Simulation summary

| Formula | Space group | Case | Theory | Reciprocal of the direction-averaged inverse hole effective mass [mₑ] | Elastic strain energy [meV atom⁻¹] | Longitudinal stress in uniaxial tension (+) or compression (−) [GPa] |
|---|---|---|---|---|---|---|
| CO6Si2 | C2 | uniaxial strain ∥ [010]: +2% | PBE | 2.646 | 1.513 | 2.620 |